According to r2SCAN+rVV10, a single O adatom on monolayer 1T-HfS2 (remark: not checked against measurements; one such structure, met by chance) has an adsorption energy relative to the gas-phase atom after incorporation into or restructuring of the surface of -3.765 eV.
At the r2SCAN+rVV10 level, the Rh monomer at an A step (square microfacet) on Zn(0001) (remark: this method missed its lab check on metal adatoms; one such structure, met by chance) shows an adsorption energy relative to the gas-phase atom after incorporation into or restructuring of the surface of -5.907 eV.
According to r2SCAN+rVV10, an isolated W adatom on Ta(110) with 25% Pb in the top layer (remark: this method missed its lab check on metal adatoms; the added element's arrangement is assumed; one such structure, met by chance) has an adsorption energy relative to the gas-phase atom after incorporation into or restructuring of the surface of -7.738 eV.
At the r2SCAN+rVV10 level, Co/Cu(110) (single adatom, 1.5% biaxial tensile strain) (remark: this method missed its lab check on metal adatoms; one such structure, met by chance) shows an adsorption energy relative to the gas-phase atom after incorporation into or restructuring of the surface of -3.861 eV.
According to r2SCAN+rVV10, a single N adatom on monolayer 1T-ZrS2 (remark: not checked against measurements; one such structure, met by chance) has an adsorption energy relative to the gas-phase atom after incorporation into or restructuring of the surface of -3.221 eV.
According to GGA-PBEsol, Zr/Pd(111) (single adatom, B step, triangular microfacet) (remark: the same calculation in r2SCAN+rVV10 missed its lab check on metal adatoms; the program warned about an electronic state; one such structure, met by chance) has an adsorption energy relative to the gas-phase atom after incorporation into or restructuring of the surface of -9.726 eV.